DFT results

According to transition-state theory on r2SCAN+rVV10 (no better than guessing on published processes), the initial uptake of MoCl5 after the inhibitor pivalic acid (100 Pa; a full layer wherever it stays) on clean Mo(110) surface versus an a-SiO₂ surface with 4.1 OH groups per nm² (precursor partial pressure 10 Pa) (remark: this method missed its lab check on sticking probabilities; first steps on ideal surfaces, not a film's selectivity; one patch of a glass that a learned potential made; the limits are for a further step that takes 1 s or no time; the slab has a lower form; this approach missed its lab check on selectivity) has a lower limit of the common logarithm of the Mo(110)-to-SiO₂ uptake-rate ratio at 250 °C of 6.6 and an upper bound on log10 of the uptake-rate ratio, Mo(110) to SiO₂, at 250 °C of 14.2.
According to harmonic transition-state theory on RPBE//rev-vdW-DF2, the reaction RuCp2* + O* → Ru(cyclo[CCHCHCHCH])(Cp)* + OH* on Ru(10-15) (remark: a lower minimum lies just before the saddle) has a lg(kf/s⁻¹) at 200 °C, site-normalised, unit coverages of 1.5, a lg(kf/s⁻¹) at 300 °C, site-normalised, unit coverages of 3.5 and a lg(kf/s⁻¹) at 400 °C, site-normalised, unit coverages of 5.0.
At the optB88-vdW//r2SCAN+rVV10 level, the reaction [C6H5S]* + RuO4 → [C6H5S]ORuO3* at a full inhibitor layer of benzenethiol (bound by PhSH → C6H5S* + ½ H2; 5.4 per nm²), less one molecule per cell, on bare Cu(111) slab (slab cell with a surface area of 1.48 nm²) (remark: not checked against measurements) shows a ΔE_rxn (separated reactants → adsorbed products) of -1.52 eV.
According to transition-state theory on r2SCAN+rVV10, the reaction Si-C + H2O → Si-OH + H-C of one molecule with one Si-C bond in hydrogenated a-SiCN containing 21 atom % H (Si₄₆N₃₂C₂₆H₂₈ supercell) (for one 1.91 Å Si–C bond selected for low product energy, attacked Si coordinated by 2 N and 2 C, leaving C by 1 H and 3 Si, at 84°, 114° and 122° to the breaking bond) (remark: not checked against measurements; the glass is a bond-switching model; this glass's gap and easiest reactions may be those of defects; may be several orders of magnitude too high; no tunnelling or back reaction) has a log10 of the reaction rate constant k in s⁻¹ at 25 °C, starting from the molecular precursor state beside the bond of -13.8 and a log₁₀ of the pseudo-first-order rate constant per bond in s⁻¹, in equilibrium with gas at 1 bar and 25 °C of -13.8.
At the PBEsol ΔSCF on r2SCAN+rVV10 geometries level, an N atom (in H4NSi; bonded to 2 H and Si; accepting an H bond from O) of the adsorbed product of the step O-SiH2(NEt2)* + NH3 → O-SiH2(NH2)* + HNEt2 (earlier: SiH2(NEt2)2 binds at O-H and loses NEt2 as HNEt2) on α-cristobalite SiO2(101) with 4.9 single silanols per nm² (coverage 0.61 per nm²) (remark: its lab check passed, but had no case like this; the product may have lower forms) shows a N 1s core ionization energy (relative to the vacuum level of the surface with no adsorbate, calibrated using one experimental peak) of 404.91 eV.
At the DD-r2SCAN level, Al on the Sn site in rutile tin(IV) oxide (No. 136) (lowest-energy configuration for each charge state) (remark: the supercell may bias an open shell's anisotropy; not checked against measurements) shows a dE_f/dε for biaxial strain in the (001) plane, tension positive, q = 0 of 78 meV/% and a dE_f/dε (uniaxial stress ∥ [100], tensile ε > 0, q = 0) of 16 meV/%.
At the r2SCAN+rVV10//rev-vdW-DF2 level, W adatom on Si-terminated tetragonal WSi₂(112) (remark: the same calculation in rev-vdW-DF2 missed its lab check) shows a formation energy referenced to solid W of 1.53 eV.
At the r2SCAN+rVV10 level, In- and Nb-codoped o-HfO₂ (Pca2₁), In at 3.12% and Nb at 3.12% of the cation sublattice (stress-free, Hf₃₀InNbO₆₄ SQS supercell, one configuration) (remark: not checked against measurements) shows a unit-cell parameter a of 5.232 Å, a lattice constant b of 5.017 Å and a lattice constant c of 5.045 Å.
At the B2GP-PLYP-D3(BJ)//ωB97X-D3(BJ) level, the gas-phase dissociative electron attachment e⁻ + VCl3(SMe) → VCl2(SMe) + Cl⁻ (remark: not checked against measurements) shows an Eth (thermochemical, 0 K) of 0.27 eV.
According to r2SCAN + transition-state theory with r2SCAN vibrations, Rh₂Si (No. 62) (no deviation from stoichiometry) (remark: this method missed its lab check on diffusion in compounds; a lower path may exist) has an Ea of the net-transport (non-tracer) diffusivity of Si along b at 300 °C of 3.81 eV, a base-10 logarithm of the net-transport diffusion coefficient of silicon along [010], as distinct from its tracer value, in cm²/s at 100 °C of -52.0, a base-10 logarithm of the net-transport diffusion coefficient of silicon along [010], as distinct from its tracer value, in cm²/s at 300 °C of -34.0, a base-10 logarithm of the net-transport diffusion coefficient of silicon along [010], as distinct from its tracer value, in cm²/s at 400 °C of -29.0, a pre-exponential factor of the net-transport (non-tracer) diffusion coefficient of Si along the b axis of 0.4 cm²/s and a b-axis diffusion activation volume of Si for net transport, not tracer diffusion of 1.25 atomic volumes.
According to transition-state theory on rev-vdW-DF2//r2SCAN+rVV10, bis(ethylcyclopentadienyl)ruthenium adsorbed on wurtzite CoO(0001) with 5.7 bridging OH per nm² (a model of native cobalt oxide) (slab cell with a surface area of 1.40 nm²) (remark: not checked against measurements; this method nearly closes the oxide's gap) has an Arrhenius E_des for intact molecular desorption at 250 °C of 0.69 eV, a log10 k_des (k_des in s⁻¹) for desorption of the intact molecule at 150 °C of 9.2, a log10 k_des (k_des in s⁻¹) for desorption of the intact molecule at 250 °C of 10.8, a log10 k_des (k_des in s⁻¹) for desorption of the intact molecule at 350 °C of 11.9 and a log10 k_des (k_des in s⁻¹) for desorption of the intact molecule at 450 °C of 12.6.
At the DFT-r2SCAN level, the non-symmetric (7 5̄ 10)/(3 1̄ 22) boundary between C11b MoSi₂ crystallites misoriented by 64° (remark: not checked against measurements) shows a γGB of 2.33 J/m2.
According to r2SCAN+rVV10, single Si vacancy in a freestanding WSi₂N₄ monolayer (remark: an unsure charge correction; such values missed their lab check) has a transition level ε(-1/-2) measured from the VBM of 0.85 eV, a transition level ε(-1/-2) measured down from the CBM of 1.40 eV and a vacuum-referenced (-1/-2) charge transition level of -4.37 eV.
At the r2SCAN+rVV10 level, Al-doped t-HfO₂ (P42/nmc) with 6.25% cation substitution, 1.56% charge-compensating and 1.56% uncompensated O vacancies per O site (stress-free, Hf₃₀Al₂O₆₂ SQS supercell, one configuration) (remark: not checked against measurements; the tetragonal cell is distorted, and is tetragonal only on average) shows a shortest cell edge in the pseudocubic setting of 5.043 Å, a length of the middle pseudocubic axis of 5.044 Å and a longest pseudocubic lattice parameter of 5.152 Å.
At the CCSD(T)//PBE0-D3(BJ) level, the gas-phase reaction Ru(dmbd)(CO)3 → Ru(dmbd)(CO)2 + CO (dmbd: 2,3-dimethylbutadiene) shows a reaction enthalpy for bond cleavage at 298 K of 167.0 kJ/mol.
According to CCSD(T)//ωB97X-D3(BJ), the gas-phase dissociative electron attachment e⁻ + IrClBr3 → IrClBr2⁻ + Br (remark: not checked against measurements; a ground state's spin is unsure) has an Eth (thermochemical, 0 K) of -1.72 eV.
At the LC-ωPBE-D3(BJ)/SMD//B3LYP-D4 level, the wet-etch reaction in which aqueous OH⁻ breaks the Si-Si bond of silicon modeled as a SiF₃-Si(SiH₃)₃ cluster (3 extra explicit H2O, [etchant] = 1 M, associative pathway) (remark: this method missed its lab check) shows a reactant-complex free energy at 25 °C, referenced to the free reactants of 46.5 kJ/mol, a ΔG of the first intermediate (adduct) vs. separated reactants at 25 °C of -71.4 kJ/mol, a G(TS2) − G(separated reactants) for the Si–Si bond-breaking step at 25 °C of -16.0 kJ/mol, a relative Gibbs energy ΔG of INT2 (bond cleaved, incoming group bound to the central atom, 25 °C, separated reactants as zero) of -22.6 kJ/mol, a relative Gibbs energy of IM3 at 25 °C (bond broken, new group bound to the center, separated reactants = 0) of -13.4 kJ/mol and a Gibbs free energy change at 25 °C from the separated reactants to transition state 4 (H-transfer step) of -13.6 kJ/mol.
At the DFT-HSE06 level, Pt migration by the interstitial mechanism in β-Ga2O3 (C2/m) (path: the lowest for long-range travel along one line, charge +2) (remark: a rival form or path lies close; not checked against measurements) shows a migration volume (positive if pressure raises the barrier) of 0.2 Å3, a biaxial strain sensitivity of the activation energy for migration, (001) plane, tension positive of -22 meV/% and a dE_m/dε (uniaxial stress ∥ [100], tensile ε > 0) of 48 meV/%.
At the transition-state theory on ωB97M-V//r2SCAN+rVV10 level, bis(ethylcyclopentadienyl)ruthenium adsorbed on bare amorphous Al2O3 (1.11 nm² cell) (remark: not checked against measurements; includes a rearrangement of the surface; one patch of a glass that a learned potential made) shows an Arrhenius E_des for intact molecular desorption at 250 °C of 1.63 eV, a log10 k_des (k_des in s⁻¹) for desorption of the intact molecule at 150 °C of -1.0, a log10 k_des (k_des in s⁻¹) for desorption of the intact molecule at 250 °C of 2.8, a log10 k_des (k_des in s⁻¹) for desorption of the intact molecule at 350 °C of 5.3 and a log10 k_des (k_des in s⁻¹) for desorption of the intact molecule at 450 °C of 7.0.
According to transition-state theory on optB88-vdW//r2SCAN+rVV10, the reaction [C4H9S]* + HfCl4 → Cl* + [C4H9S]HfCl3 at a full inhibitor layer of butanethiol (bound by BuSH → C4H9S* + ½ H2; 5.4 per nm²) on bare Pt(111) slab (at a gas pressure of 10 Pa, in a 1.67 nm² simulation cell) (remark: not checked against measurements; from a constrained structure, not a true saddle; the products lie above the transition state; the separated products may be too high; with estimated vibrations) has a log10 of the site-normalised net rate (s⁻¹) at 150 °C, parallel reactions not considered of -20.3, a log10 of the site-normalised net rate (s⁻¹) at 250 °C, parallel reactions not considered of -16.4 and a log10 of the site-normalised net rate (s⁻¹) at 350 °C, parallel reactions not considered of -13.8.
According to transition-state theory on r2SCAN+rVV10, the reaction HfCp(NMe2)3 → Hf(C5H5)(NMe2)2* + NMe2* (HfCp(NMe2)3 = (cyclopentadienyl)tris(dimethylamido)hafnium) at a full inhibitor layer of benzaldehyde (bound by benzaldehyde → C7H5O* + ½ H2; 2.0 per nm²) on bare W(110) slab (at a gas pressure of 10 Pa, in a 1.48 nm² simulation cell) (remark: not checked against measurements; from a constrained structure, not a true saddle; the inhibitors move aside, over an unknown barrier; with estimated vibrations) has a log10 of the first-order pre-exponential factor for reaction of the adsorbed species in s⁻¹ at 250 °C of 8.2 and a log10 of the rate constant from the adsorbed state in s⁻¹ at 250 °C of -22.9.
According to scalar-relativistic r2SCAN, a free pair of neutral arsenic and silver atoms (lowest state found, referenced to the free atoms) (remark: not checked against measurements) has a potential energy of interaction with the atoms 0.3 Å apart of 9532.1 eV, a potential energy of interaction with the atoms 0.4 Å apart of 4490.7 eV, a potential energy of interaction with the atoms 0.45 Å apart of 3210.5 eV, a potential energy of interaction with the atoms 0.5 Å apart of 2281.4 eV, a potential energy of interaction with the atoms 0.6 Å apart of 1234.5 eV and a potential energy of interaction with the atoms 0.7 Å apart of 727.5 eV.
According to rev-vdW-DF2 on r2SCAN+rVV10 geometries, one CO2 molecule in organosilica glass (SiCOH) with Si:CH3 = 3:1 (model composition Si₃₀C₁₀O₅₅H₃₀) (site of lowest insertion energy in one supercell, nearest atom of the unperturbed glass 2.32 Å from its center, tightest contact O–H 2.48 Å) (remark: not checked against measurements; the glass is a bond-switching model) has an incorporation energy relative to the isolated gas species (negative if bound) of -0.34 eV.
At the scalar-relativistic MP2 level, a free pair of neutral copper and yttrium atoms (lowest state found, referenced to the free atoms) (remark: not checked against measurements) shows a potential energy of interaction with the atoms 0.35 Å apart of 4937.4 eV, a potential energy of interaction with the atoms 0.4 Å apart of 3447.3 eV, a potential energy of interaction with the atoms 0.45 Å apart of 2461.3 eV, a potential energy of interaction with the atoms 0.5 Å apart of 1796.0 eV, a potential energy of interaction with the atoms 0.6 Å apart of 1016.0 eV and a potential energy of interaction with the atoms 0.7 Å apart of 553.0 eV.
At the r2SCAN+rVV10 level, a C atom (bonded to 2 H, C and Al; one of 2 alike) of intact adsorbed AlEt3 on bare NiSi(010), in the setting Pnma, whose b is the shortest axis (coverage 0.89 per nm²) (remark: the thin slab distorts; the surface is metastable, as it has a lower form; at best metastable, as a reacted form is lower) shows a carbon–hydrogen bond length of 1.10 Å, a d_C-C of 1.53 Å, a carbon–aluminum bond length of 1.98 Å and a z coordinate relative to the highest non-hydrogen atom of the slab without adsorbate of 3.3 Å.
According to r2SCAN + SOC, niobium hemicarbide (No. 164) (crystal structure from r2SCAN) (remark: the lattice has imaginary phonons at 295 K in one or more functionals) has a ρ₀λ product along a (constant mean free path approximation) of 28.5 ×10⁻¹⁶ Ω m², a (ρ₀λ)_c, constant mean free path of 23.9 ×10⁻¹⁶ Ω m² and a resistivity scaling figure of merit ρλ (constant-λ approximation, from orientation-averaged σ) of 26.7 ×10⁻¹⁶ Ω m².
At the r2SCAN+rVV10 level, wurtzite Zn0.67Mg0.33O with Be on 16.7% of the cation sites (stress-free, one quasi-random Zn24Mg16Be8O48 cell) shows an ECN(Zn) of 4.0, an average bond length lav of Zn of 1.966 Å, an ECN(Mg) of 4.0, an average bond length lav of Mg of 1.951 Å, an ECN(Be) of 3.9 and an average bond length lav of Be of 1.700 Å.
According to DLPNO-CCSD(T)/CBS//B3LYP-D4 plus ωB97M-V/SMD solvation with no outer waters and a literature proton hydration energy, the dissociation of aqueous [CrO₂F(OH)] into H⁺ and [CrO₃F]⁻ (remark: the same calculation in ωB97M-V/SMD missed its lab check; the method's mean absolute error on like measurements is 4.4 log units; a large T1 diagnostic) has an acid dissociation exponent at 25 °C of -8.5.
At the r2SCAN-D4//ωB97X-D3(BJ) level, the gas-phase dissociation TiCp(OMe) → Ti(OMe) + Cp (remark: not checked against measurements; a ground state's spin is unsure) shows a bond dissociation energy at 0 K of 4.46 eV.
At the ωB97M-V//ωB97X-D3(BJ) level, the gas-phase dissociation Mg(OH)⁻ → Mg + OH⁻ (remark: not checked against measurements) shows a dissociation energy at 0 K of 2.33 eV.
At the r2SCAN-D4//ωB97X-D3(BJ) level, gaseous Mo(NtBu)H (name: (tert-butylimido)hydridomolybdenum) (remark: not checked against measurements; a ground state's spin is unsure) shows an EA_adiab of 0.60 eV and a negative-ion vertical detachment energy of 0.62 eV.
According to DFT-r2SCAN, PtY₂ (No. 62) (at the r2SCAN equilibrium geometry, lattice constants ordered b < a < c) has a G/A (ballistic) across (001) of 0.338 ×10¹⁵ S/m², a G/A (ballistic) across (100) of 0.253 ×10¹⁵ S/m², a G/A (ballistic) across (010) of 0.446 ×10¹⁵ S/m², a G/A (ballistic) across (110) of 0.398 ×10¹⁵ S/m², a G/A (ballistic) across (101) of 0.288 ×10¹⁵ S/m² and a G/A (ballistic) across (011) of 0.424 ×10¹⁵ S/m².